## orthorhombic W3Nb3PtAg in Pmmm, no. 47
DFT (PBEsol) results
remark: without LO-TO splitting
highest phonon wavenumber at q = 0 (without LO–TO splitting): 237 cm⁻¹

## trigonal Pb5In3 in P3m1, no. 156
PET-OMat-S (machine-learned potential) results
remark: without LO-TO splitting
highest phonon wavenumber at q = 0 (without LO–TO splitting): 88 cm⁻¹

## orthorhombic CuHfTiBi3 in Pmm2, no. 25
PET-OMat-S (machine-learned potential) results
remark: without LO-TO splitting
highest phonon wavenumber at q = 0 (without LO–TO splitting): 193 cm⁻¹

## trigonal YGaAl2N4 in P3m1, no. 156
DFT (r2SCAN) results
remark: without LO-TO splitting
highest phonon wavenumber at q = 0 (without LO–TO splitting): 813 cm⁻¹